BEEF-vdW gives monoclinic CdPb$_{6}$Se$_{8}$Sn (P2/m, monoclinic) an average volume per atom of 29.8 Å³ per atom.
DFT (PBEsol) gives rhombohedral Al$_{2}$HfMgO$_{6}$ (R3, rhombohedral) a VRH shear modulus G of 104.1 GPa, a Hill-averaged Young's modulus of 264.0 GPa, an elastic stiffness constant C$_{11}$ of 375.3 GPa, an elastic stiffness constant C$_{12}$ of 165.6 GPa and an elastic stiffness constant C$_{13}$ of 97.12 GPa.
MACE-MPA-0 (machine-learned potential) gives trigonal Au$_{2}$Ba$_{3}$P$_{4}$Zn$_{2}$ (P$\bar{3}$m1, trigonal) (ε$_{biax}$ = -1% in the (0001) plane) an average volume per atom of 24.3 Å³ per atom.
r2SCAN+D3(BJ) predicts that monoclinic HfSe$_{4}$Ti (C2/c, monoclinic) has a ΔE$_{f}$ of -1.41 eV/atom.
DFT (PBEsol) predicts that Pu4SeS3 (Pm-3m) (+2.4% biaxial strain in the (001) plane, other dimensions held) has a theoretical band gap of 0.00 eV.
PET-OMat-S (machine-learned potential) gives Sc2Ir4SnGe (P4/nmm) a ΔE$_{f}$ of -0.67 eV/atom.
optB88-vdW gives half-Heusler LiInGe (F-43m) a DOS near E$_{F}$ (about ±0.2 eV) of 0.057 states/eV per atom, a VRH shear modulus G of 29.80 GPa, a Hill-averaged Young's modulus of 71.47 GPa, an elastic stiffness constant C$_{11}$ of 75.43 GPa, an elastic stiffness constant C$_{12}$ of 21.67 GPa and an elastic stiffness constant C$_{44}$ of 31.93 GPa.
DFT (PBEsol) gives TiCo4Ir (F-43m) a bulk modulus of 245 GPa.
HSE06+D3 gives triclinic AtCl$_{2}$I (P$\bar{1}$, triclinic) (under 1.5 GPa) a maximum first-shell bond length around iodine of 2.531 angstrom and a ΔV/V$_{0}$ of -15.61 %.
HSE06 hybrid DFT gives rhombohedral GeO$_{8}$Rb$_{2}$Se$_{2}$ (R$\bar{3}$m, rhombohedral) a ΔE$_{f}$ of -1.08 eV/atom.
HSE06 hybrid DFT predicts that orthorhombic InNb$_{2}$ (Cmcm, orthorhombic) has an average volume per atom of 18.9 Å³ per atom.
PET-OMat-S (machine-learned potential) gives La3CuZrS7 (P63) a min. optical phonon freq. at Γ (imag. as negative) of 29.64 cm⁻¹.